Simulation summary

HSE06 ΔSCF on r²SCAN geometries gives an In atom (with a share of the trapped electrons; neighbours O at 2.10, 2.15 and 2.17 Å; nearest metal In at 2.78 Å; 1.88 Å from the defect) at an O vacancy holding one H (charge -1; as H on metal; the missing O was bonded to 3 In; nearest metals In at 1.7 Å, In at 1.9 Å, In at 2.2 Å, In at 3.3 Å and In at 3.7 Å) in amorphous InZnO_x (In/Zn = 2/1) (remark: not checked against measurements; a learned potential made the glass; it may ionize in a larger cell; metals trap two of the electrons, and in HSE06 such forms are almost never as stable as charge +1; without the cell's charged background, about 0.2 eV higher per unit of positive charge) a ΔEB(In 3d) with respect to the pristine-film In average of -0.17 eV.